r²SCAN run on low-density a-InGaZnO4 (ρ = 4.75 g/cm³), Zn atom (bonded to 4 O at 1.90 to 1.98 Å), quenched sample no. 4, free of defects (remark: such values missed their lab check; a learned potential made the glass) finished: quadrupole coupling C_Q of ⁶⁷Zn = -5.7 MHz, field-gradient asymmetry η = 0.81